Computed values

With SCAN+rVV10, we obtain for a (0001)-oriented surface of Ti$_{3}$Nb$_{2}$Al$_{2}$ [R$\bar{3}$m] (film thickness 13.3 Å) a surface energy per unit area of 2.77 J m-2. With HSE06, we obtain for a (110)-oriented surface of SnSi$_{3}$C$_{2}$Ge$_{2}$ [Fmm2] (film thickness 9.8 Å) an IP of 4.84 eV.